First-principles data

Formula; Space group; Case; Theory; Remark; Result
AlGa3S2Te4; P1, no. 1; -; r²SCAN; -; "⟨ε_∞⟩ 7.224; static refractive index n(0) averaged over directions 2.688"
Ra4AsP3H4; R3m, no. 160; -; r²SCAN+D3(BJ); doubtful; "⟨ε_∞⟩ 5.666; static refractive index n(0) averaged over directions 2.380"
Ag2AlBTe3Se; P1, no. 1; -; GGA-PBEsol; doubtful; "⟨ε_∞⟩ 10.06; static refractive index n(0) averaged over directions 3.172"
CaAg2Te2; P-3m1; -; GGA-PBEsol; doubtful; "⟨ε_∞⟩ 10.10; static refractive index n(0) averaged over directions 3.178"
RbKSrCaSb2; Pmm2, no. 25; -; r²SCAN; -; "⟨ε_∞⟩ 5.435; static refractive index n(0) averaged over directions 2.331"
barium lanthanum zinc selenide BaLa2ZnSe5; I4/mcm, no. 140; -; GGA-PBEsol; doubtful; "⟨ε_∞⟩ 8.473; static refractive index n(0) averaged over directions 2.911"
TeSO6; R-3, no. 148; constrained to the TeSeO6 lattice; GGA-PBEsol; doubtful; "⟨ε_∞⟩ 7.862; static refractive index n(0) averaged over directions 2.804"
SrCaPb2TeSe3; Pm; -; GGA-PBEsol; doubtful; "⟨ε_∞⟩ 9.317; static refractive index n(0) averaged over directions 3.052"
Rb2TiBr4Cl2; I4/mmm; -; GGA-PBEsol; -; "⟨ε_∞⟩ 3.996; static refractive index n(0) averaged over directions 1.999"
Cs4Au2PAs; Amm2, no. 38; -; GGA-PBEsol; doubtful; "⟨ε_∞⟩ 7.565; static refractive index n(0) averaged over directions 2.750"
Li2BiSbTe4; P2/m, no. 10; -; GGA-PBEsol; doubtful; "⟨ε_∞⟩ 18.75; static refractive index n(0) averaged over directions 4.330"
indium aluminum phosphide In3AlP4; I-42m, no. 121; -; GGA-PBEsol; doubtful; "⟨ε_∞⟩ 10.29; static refractive index n(0) averaged over directions 3.207"
Ag2SbAlS4; I-4, no. 82; -; r²SCAN; -; "⟨ε_∞⟩ 7.214; static refractive index n(0) averaged over directions 2.686"
barium hexafluorohafnate (BaHfF6); R-3m, no. 166; -; HLE16; -; "⟨ε_∞⟩ 2.113; static refractive index n(0) averaged over directions 1.454; double refraction (n_e − n_o) 0.027"
Al3InS4Se2; Cm, no. 8; -; r²SCAN; -; "⟨ε_∞⟩ 4.480; static refractive index n(0) averaged over directions 2.117"
BaMgPH; P63mc, no. 186; ε_biax = -2% in the (0001) plane; EV93; -; "⟨ε_∞⟩ 6.113; static refractive index n(0) averaged over directions 2.473"